{"formula": "TiMnCo4", "sg": "F-43m", "case": "neutral Ti-on-Mn antisite, 24-atom cell", "xc": "DFT (PBEsol)", "remark": "doubtful", "N(E) within ~0.4 eV of E_F [states/eV per atom]": 1.223, "spin polarization P close to the Fermi level [%]": -36.38, "total spin magnetic moment of the cell [Bohr magnetons]": 24.73, "maximum local spin moment [Bohr magnetons]": 3.337}
{"formula": "Ba2I2S", "sg": "C2/m", "xc": "r²SCAN+D3(BJ)", "remark": "doubtful", "CBM effective mass [m_e]": 0.83}
{"formula": "CuHfMoTi", "sg": "P4mm", "case": "neutral V_Mo, supercell of 32 atoms", "xc": "hybrid DFT (HSE06)", "N(E) within ~0.4 eV of E_F [states/eV per atom]": 0.729}
{"formula": "C7Ge2HfSi4", "sg": "Cm", "xc": "PET-OMAD-S (machine-learned potential)", "volume [Å³/atom]": 11.5}
{"formula": "(110)-oriented AuY3Zn2 surface", "sg": "P4/mmm", "case": "thickness t = 7.5 Å", "xc": "DFT (r2SCAN)", "N(E) within ~0.2 eV of E_F [states/eV per atom]": 0.877}
{"formula": "HfMgO3", "sg": "R-3", "case": "neutral Mg_Hf, 70-atom supercell, referenced to the pure elements", "xc": "optB88-vdW", "remark": "doubtful: it includes the strain energy of another functional's geometry", "energy of formation [eV]": 7.44}
{"formula": "(100)-oriented AgGa2Pt2 surface", "sg": "P4/mbm", "case": "thickness t = 11.1 Å", "xc": "TASK", "calculated band-gap energy [eV]": 0.00}
{"formula": "CaCu3O4", "sg": "Pm-3n", "case": "neutral V_Ca, supercell of 32 atoms", "xc": "DFT (r2SCAN)", "mean outward displacement of first-shell atoms from the defect site [Å]": 0.043, "largest displacement of a host atom [Å]": 0.060}